- InGa₄P₃As₂ (space group R3m, no. 160), +1.5% strain along [112̄0], no Poisson relaxation: HSE06 computed band gap 1.46 eV
- Cu₂Ga₂STe₃ (space group C2, no. 5), sheared by +5.4% between the [100] and [010] axes: HSE06 computed band gap 1.33 eV
- HfRh₂Zn (space group Fm3̄m, no. 225), at the lattice parameters of HfAu₂Zn: HISS computed band gap 0.00 eV
- Mg₃ZnO₄ (space group P3m1, no. 156), -1% uniaxial strain parallel to [0001]: HSE06 computed band gap 3.77 eV
- Hf₄TaW₃Si₄ (space group I4̄2m, no. 121), -1.5% (001) biaxial strain: LDA computed band gap 0.00 eV
- WPt2 (space group Cmcm): WC computed band gap 0.00 eV
- InF (space group P4/nmm): HSE06 computed band gap 1.69 eV
- BaSrBiAsO₆ (space group R3, no. 146): SCAN computed band gap 2.01 eV
- Y₂AuAg₃ (space group P4mm, no. 99): PBEsol+SOC computed band gap 0.00 eV
- LiBSe₂ (space group I4̄2d, no. 122), pressure: 1.5 GPa: r2SCAN0 computed band gap 3.63 eV
- Ba₂Rh₂Si₃Ge₃ (space group C2, no. 5), -0.75% uniaxial strain parallel to [001]: PBEsol computed band gap 0.00 eV
- Hg₆S₅Se (space group P31m, no. 157), at the lattice parameters of Cd₆S₅Se: HSE12 computed band gap 0.73 eV